Simulation summary

With revPBE+D3(BJ), we obtain for tetragonal AgTeSe₂ in I4/mmm, no. 139 (remark: doubtful: the cell and its end members may not have kept one structure) a formation energy referenced to the Im-3m phases of AgTe₃ and AgSe₃ of -20.73 meV per atom. With DFT-r2SCAN, we obtain for tetragonal AgTe₂Se in I4/mmm, no. 139 (remark: doubtful: it includes the strain energy of another functional's geometry) a formation energy referenced to the Im-3m phases of AgTe₃ and AgSe₃ of -31.44 meV per atom.